Calculated properties

r2SCAN predicts that tetragonal In8IrLa2 (P4/mmm) (+2% uniaxial strain along [110]) has a density of states within about 0.4 eV of the Fermi energy of 0.386 states/eV per atom, a total energy per atom referenced to zero strain of 2.874 meV per atom and an axial stress under uniaxial loading (tensile positive) of 1.667 GPa.
EAM (force field) gives hexagonal Ag2NiCo (P-6m2) an average volume per atom of 14 Å^3/atom.
OFR2 gives tetragonal GaPt2Fe (I4/mmm) (+2% uniaxial strain along [001], other dimensions held) a net magnetic moment μ of 0.8 μB per atom.
M06-2X gives orthorhombic C2Cl4N3P (Cmcm) a calculated lowest direct bandgap of 7.581 eV.
LDA predicts that trigonal Hg3MgSSe3 (P3m1) has a bulk modulus K of 67 GPa.
r2SCAN predicts that tetragonal PbAgTeF (P4/nmm) has an average volume per atom of 23 Å^3/atom.
LDA gives monoclinic RbCsO2 (C2) (C2 order with 62% unlike pairs) an electron band mass of 0.88 m_e.
HSE06 gives monoclinic Mn5B2 (C2/c) (+1% uniaxial strain along [010]) a calculated energy gap of 0.0 eV.
PBEsol predicts that tetragonal silicon ditelluride (SiTe2) (I4/mcm) (at 3 GPa) has a density of states within about 0.2 eV of the Fermi energy of 0.529 states/eV per atom.
PBEsol gives trigonal AuPt2Sr6 (P-31m) (-1.2% biaxial strain in the (0001) plane) a calculated energy gap of 0.0 eV.
r2SCAN gives MgTi2TaO6 (R3) (-0.8% biaxial strain in the (0001) plane) an average volume per atom of 11 Å^3/atom.
r2SCAN predicts that monoclinic Al4N3P (Cm) (on the lattice of Ga4N3P) has a photon energy at which the absorption coefficient reaches 10 μm⁻¹ of 4.046 eV, a reflectance at 589 nm of 19.18 %, a 589 nm refractive index of 2.557, a k at 589 nm of 0.053, a 193 nm refractive index of 2.771 and a k at 193 nm of 1.603.
PBEsol gives cubic AuGeSb (P213) (on the lattice of AuSnSb) a density of states within about 0.4 eV of the Fermi energy of 0.471 states/eV per atom.
HSE06 predicts that hexagonal vanadium(IV) telluride (VTe2) (P-6m2) (on the lattice of MoTe2) has a highest spin magnetic moment among all atomic sites of 1.436 Bohr magnetons.
HSE06+D3 predicts that AlGaTe2 (Cm) has a mean bond length between the Te site and its 3 nearest neighbours of 2.671 Å.
MACE-MPA-0 (machine-learned potential) predicts that orthorhombic IrFe5 (Cmmm) has an average volume per atom of 13 Å^3/atom.